Crystal, Space group, Theory, Result, measured
zinc-blende MgSe, F4̄3m, hybrid DFT (HSE06), optical dielectric constant 4.25; refractive index (RI) 2.06; linear birefringence 0.000; R (below Eg) 0.120; high-frequency polarizability α∞ 6.47 Å³ per formula unit, "MgSe (phase not stated): refractive index = 2.44 (at 589 nm); MgSe (rock-salt, Fm-3m): electronic permittivity = 5.95"
Mn₃Fe(PO₄)₄, Pm, hybrid DFT (HSE06), optical dielectric constant 3.56; refractive index (RI) 1.89; linear birefringence 0.131; R (below Eg) 0.094; high-frequency polarizability α∞ 30.3 Å³ per formula unit, -
K₄P₂S₆·4H₂O, P2₁/c, DFT (r2SCAN), optical dielectric constant 3.20; ε0 − ε∞ 3.45; refractive index (RI) 1.79; linear birefringence 0.030; R (below Eg) 0.080; high-frequency polarizability α∞ 41.0 Å³ per formula unit, -
Mn₂VO₃(PO₄), Cm, r²SCAN+U and HSE06, optical dielectric constant 3.95; ε0 − ε∞ 6.91; refractive index (RI) 1.99; linear birefringence 0.083; R (below Eg) 0.109; high-frequency polarizability α∞ 15.7 Å³ per formula unit, -
Y₂OS₂, P2₁/c, hybrid DFT (HSE06), optical dielectric constant 5.45; refractive index (RI) 2.33; linear birefringence 0.075; R (below Eg) 0.160; high-frequency polarizability α∞ 13.8 Å³ per formula unit, -
InAlTe₃, Cc, hybrid DFT (HSE06), optical dielectric constant 7.87; refractive index (RI) 2.81; linear birefringence 0.111; R (below Eg) 0.225; high-frequency polarizability α∞ 28.2 Å³ per formula unit, -
MnN₄H₈Cl₂, C2/m, r²SCAN+rVV10 and HSE06, optical dielectric constant 2.87; ε0 − ε∞ 2.84; refractive index (RI) 1.69; linear birefringence 0.094; R (below Eg) 0.066; high-frequency polarizability α∞ 13.2 Å³ per formula unit, -
AlMoO(PO4)2, P4/ncc, r²SCAN+U and HSE06, optical dielectric constant 2.81; ε0 − ε∞ 2.87; refractive index (RI) 1.68; linear birefringence 0.055; R (below Eg) 0.064; high-frequency polarizability α∞ 15.2 Å³ per formula unit, -
half-Heusler LiZnAs, F4̄3m, hybrid DFT (HSE06), optical dielectric constant 9.66; refractive index (RI) 3.11; linear birefringence 0.000; R (below Eg) 0.263; high-frequency polarizability α∞ 9.13 Å³ per formula unit, -
Ba₃Rh(CN)₃, P6₃/m, DFT (r2SCAN), optical dielectric constant 6.08; ε0 − ε∞ 7.66; refractive index (RI) 2.46; linear birefringence 0.198; R (below Eg) 0.179; high-frequency polarizability α∞ 32.5 Å³ per formula unit, -
SrCrSeO₆, C2, r²SCAN and HSE06, optical dielectric constant 3.87; ε0 − ε∞ 8.20; refractive index (RI) 1.97; linear birefringence 0.375; R (below Eg) 0.106; high-frequency polarizability α∞ 13.3 Å³ per formula unit, -
spinel CdCr₂Se₄, -, r²SCAN and HSE06, optical dielectric constant 8.77; ε0 − ε∞ 2.58; refractive index (RI) 2.96; linear birefringence 0.000; R (below Eg) 0.245; high-frequency polarizability α∞ 27.2 Å³ per formula unit, "electronic permittivity = 11.3 (spinel, 80 K), refractive index = 3.02 (spinel, 298 K)"